First-principles data

Task: estimate the harmonic transition-state theory on rev-vdW-DF2 result for bond cleavage in CH3CH2I* yielding C2H5* and I* on the (111) facet of Ir after preadsorption of 1.9 C5H4Et per nm² (cell cross-section 1.61 nm^2) (remark: this method missed its lab check on clean surfaces' barriers; any barrier to entering the layer is left out; further bonds break past the saddle).
Answer: common logarithm of the reaction probability per surface collision from the gas phase at 300 °C, layer blocking not included 0.0

Q: What does harmonic transition-state theory on rev-vdW-DF2 give for the reaction SiH3CH3* → SiH2CH3* + H* on Si-terminated Mo3Si(110) precovered with 7.4 CH3 per nm² (cell cross-section 1.35 nm^2) (remark: this method missed its lab check on clean surfaces' barriers; the layer has a lower arrangement that the search missed; the layer rearranges into a higher form than its reference, and a lower one may exist; any barrier to entering the layer is left out)?
A: The common logarithm of the reaction probability per surface collision from the gas phase at 300 °C, layer blocking not included is -3.8.

Task: estimate the harmonic transition-state theory on r2SCAN+rVV10//rev-vdW-DF2 result for the reaction Rh(C2H4)2(acac)* → Rh(C2H4)2* + acac* on Rh(211) precovered with 5.6 Al per nm² (1.78 nm² cell, acac: acetylacetonate) (remark: the same calculation in rev-vdW-DF2 missed its lab check on clean surfaces' barriers; the slab's lower magnetic state isn't used; may be too fast, as any rise to the separated fragments isn't counted).
Answer: log10 of the reactive sticking probability at 300 °C 0.0

Q: What does harmonic transition-state theory on rev-vdW-DF2 give for the decomposition of SiH4* to SiH3* + H* over silicon-terminated NbSi2(10-12) with preadsorbed chlorine (9.1 atoms/nm²) (cell cross-section 1.53 nm^2) (remark: this method missed its lab check on clean surfaces' barriers; the layer has a lower arrangement that the search missed; the surface itself rearranges; the layer rearranges into a higher form than its reference, and a lower one may exist; the search may have missed a lower arrangement of the layer; may include a further rebuilding of the surface; the barrier may be far too high, as the top wasn't joined to the reactant; any barrier to entering the layer is left out; no saddle, as the path falls straight to the products)?
A: The common logarithm of the reaction probability per surface collision from the gas phase at 300 °C, layer blocking not included is -4.8.

Q: What does harmonic transition-state theory on rev-vdW-DF2 give for the surface reaction CH3CH2OH_ads → CH2CH2OH_ads + H_ads on Mo(110) with 2.7 × 10¹⁴ cm⁻² of preadsorbed CH2CHCH2 (cell cross-section 1.12 nm^2) (remark: this method missed its lab check on clean surfaces' barriers; any barrier to entering the layer is left out)?
A: The common logarithm of the reaction probability per surface collision from the gas phase at 300 °C, layer blocking not included is -3.8.

Q: What does harmonic transition-state theory on RPBE//rev-vdW-DF2 give for the elementary step AlI3* → AlI2* + I* on NiAl(110) (Al/Ni termination) precovered with 3.0 ethylcyclopentadienyl (EtCp) per nm² (cell cross-section 1.64 nm^2) (remark: the saddle has no imaginary mode on a rigid slab; any barrier to entering the layer is left out; may be too fast, as any rise to the separated fragments isn't counted)?
A: The common logarithm of the reaction probability per surface collision from the gas phase at 300 °C, layer blocking not included is -15.6.

Q: What does harmonic transition-state theory on r2SCAN+rVV10//rev-vdW-DF2 give for H loss from adsorbed CoH(PF3)4 to give Co(PF3)4* and H* on the Co/Si termination of CoSi(100) after preadsorption of 2.6 PF3/nm² (cell cross-section 1.56 nm^2) (remark: the same calculation in rev-vdW-DF2 missed its lab check on clean surfaces' barriers; the slab's lower magnetic state isn't used; may be too fast, as any rise to the separated fragments isn't counted)?
A: The common logarithm of the reaction probability per surface collision from the gas phase at 300 °C, layer blocking not included is -1.8.

Q: What does harmonic transition-state theory on RPBE//rev-vdW-DF2 give for the reaction Ru(tmm)(CO)3* → Ru(CH2C(CH)CH2)(CO)3* + H* on Ru(10-15) precovered with 8.9 NH per nm² (1.69 nm² cell, tmm: trimethylenemethane) (remark: may be too fast, as any rise to the separated fragments isn't counted)?
A: The common logarithm of the reaction probability per surface collision from the gas phase at 300 °C, layer blocking not included is -27.8.

Q: What does harmonic transition-state theory on optB88-vdW//rev-vdW-DF2 give for the MoSi2(112) surface reaction MoCl4* → MoCl3* + Cl* (tetragonal structure, Si-terminated slab, 8.1 at./nm² of preadsorbed Cl) (cell cross-section 1.24 nm^2) (remark: the same calculation in rev-vdW-DF2 missed its lab check on clean surfaces' barriers; the layer has a lower arrangement that the search missed; the surface itself rearranges; may include a further rebuilding of the surface; no saddle, and the path may rise further; may be too fast, as any rise to the separated fragments isn't counted)?
A: The common logarithm of the reaction probability per surface collision from the gas phase at 300 °C, layer blocking not included is -19.8.

Q: What does harmonic transition-state theory on optB88-vdW//rev-vdW-DF2 give for the reaction SiH3N(CH3)2* → SiH2N(CH3)2* + H* on Ru/Si-terminated CsCl-type RuSi(110) precovered with 7.2 Cl per nm² (cell cross-section 0.97 nm^2) (remark: the same calculation in rev-vdW-DF2 missed its lab check on clean surfaces' barriers; the barrier may be too high, as the path starts above the reactants' lowest state; the surface itself rearranges; the layer rearranges into a higher form than its reference, and a lower one may exist; may be too fast, as any rise to the separated fragments isn't counted)?
A: The common logarithm of the reaction probability per surface collision from the gas phase at 300 °C, layer blocking not included is -0.2.

Task: estimate the harmonic transition-state theory on optB88-vdW//rev-vdW-DF2 result for the reaction Ni(CH2CHCH2)(Cp)* → Ni(cyclo[CCHCHCHCH])(CH2CHCH2)* + H* on Ni-terminated δ-Ni2Si(100) (axes b < a < c) precovered with 1.9 CH2CHCH2 per nm² (cell cross-section 1.05 nm^2) (remark: the same calculation in rev-vdW-DF2 missed its lab check on clean surfaces' barriers; the barrier may be too high, as the path starts above the reactants' lowest state; may be too fast, as any rise to the separated fragments isn't counted).
Answer: common logarithm of the reaction probability per surface collision from the gas phase at 300 °C, layer blocking not included 0.0

Task: estimate the harmonic transition-state theory on r2SCAN+rVV10//rev-vdW-DF2 result for the reaction Ni(tmeda)Cl2* → Ni(CH3N(CH2)CH2CH2N(CH3)CH3)Cl2* + H* on Ni/Si-terminated NiSi(111) precovered with 3.9 I per nm² (1.54 nm² cell, tmeda: tetramethylethylenediamine) (remark: the same calculation in rev-vdW-DF2 missed its lab check on clean surfaces' barriers; the barrier may be too high, as the path starts above the reactants' lowest state; the barrier may be too low, as DFT didn't follow the whole path; any barrier to entering the layer is left out; may be too fast, as any rise to the separated fragments isn't counted; may be bound too weakly, as this method favours another spin).
Answer: common logarithm of the reaction probability per surface collision from the gas phase at 300 °C, layer blocking not included -9.4

Q: What does harmonic transition-state theory on rev-vdW-DF2 give for the reaction AlH3(N(CH3)3)* → AlH3* + N(CH3)3* on Al-terminated γ-TiAl(110) precovered with 8.8 Cl per nm² (cell cross-section 1.37 nm^2) (remark: this method missed its lab check on clean surfaces' barriers; the layer has a lower arrangement that the search missed; the surface itself rearranges; counts from the reactant's rearranged layer; the search may have missed a lower arrangement of the layer; may include a further rebuilding of the surface; the layer is metastable; only an estimate, as no saddle converged; may be too fast, as any rise to the separated fragments isn't counted)?
A: The common logarithm of the reaction probability per surface collision from the gas phase at 300 °C, layer blocking not included is 0.0.

Task: estimate the harmonic transition-state theory on RPBE//rev-vdW-DF2 result for Co(CO)4* → Co(CO)3* + CO* on Si-terminated CoSi2(111) with 5.4 CH3 nm⁻² preadsorbed (cell cross-section 1.12 nm^2) (remark: the surface itself rearranges; any barrier to entering the layer is left out; only an estimate, as no saddle converged; may be too fast, as any rise to the separated fragments isn't counted).
Answer: common logarithm of the reaction probability per surface collision from the gas phase at 300 °C, layer blocking not included -8.9

Task: estimate the harmonic transition-state theory on RPBE//rev-vdW-DF2 result for the reaction SiH3N(CH3)2* → SiH2N(CH3)2* + H* on Si-terminated PtSi(011) (axes b < a < c) precovered with 3.8 CH2CHCH2 per nm² (cell cross-section 1.58 nm^2) (remark: any barrier to entering the layer is left out; may be too fast, as any rise to the separated fragments isn't counted).
Answer: common logarithm of the reaction probability per surface collision from the gas phase at 300 °C, layer blocking not included -21.0

Q: What does harmonic transition-state theory on r2SCAN+rVV10//rev-vdW-DF2 give for the reaction RuO4* → RuO3* + O* on Al-terminated RuAl(100) precovered with 16.7 H per nm² (1.07 nm² cell) (remark: the same calculation in rev-vdW-DF2 missed its lab check on clean surfaces' barriers; the saddle has no imaginary mode on a rigid slab; the surface itself rearranges; the layer rearranges into a higher form than its reference, and a lower one may exist; may be too fast, as any rise to the separated fragments isn't counted)?
A: The common logarithm of the reaction probability per surface collision from the gas phase at 300 °C, layer blocking not included is 0.0.